DFT results

- NbPd4 in I4/m: DFT-PBEsol bulk modulus 218 GPa
- RbTlPdF₃Br in Pm: DD-r2SCANH calculated band gap 4.5 eV
- ytterbium cadmium antimonide (YbCd₂Sb₂) in P3̄m1: DFT-HSE06 (remark: doubtful) calculated smallest direct gap 0.673 eV
- LaBrClI in Pm, +2.25% shear strain between [100] and [010]: DFT-HSE06 lowest optical phonon at the zone centre (negative if imaginary) 58.22 cm⁻¹